DFT results

Crystal, Space group, Case, Theory, Remark, Result
sapphire (Al2O3), -, "substitutional Zr impurity at the Al site next to a substitutional Ca impurity at the Al site, charge -1, spin 1/2, about C3 symmetry, nucleus: O with 3 Al at 1.82 to 1.97 Å and 1 Zr at 2.08 Å, 2.08 Å from the atom with the most spin, mean of 3 alike", HSE06, -, ¹⁷O Fermi contact term 0.78 MHz; A_dip(¹⁷O) (A∥ = A_iso + 2A_dip) -2.90 MHz; spin-up minus spin-down electron count in the atom's Voronoi cell 0.037 electrons; p contribution to the site's PAW-sphere spin magnetisation 0.006 electrons
monoclinic HfO2, "P21/c, No. 14", "substitutional Ti impurity at the Hf site next to a substitutional Sn impurity at the Hf site, charge -1, spin 1/2, about C1 symmetry, nucleus: O with 3 Hf at 2.12 to 2.21 Å and 1 Ti at 2.19 Å, 2.19 Å from the atom with the most spin", r2SCAN on HSE06 geometries, in a test radical the isotropic part was over 25% off the all-electron value, ¹⁷O Fermi contact term 0.59 MHz; A_dip(¹⁷O) (A∥ = A_iso + 2A_dip) -1.96 MHz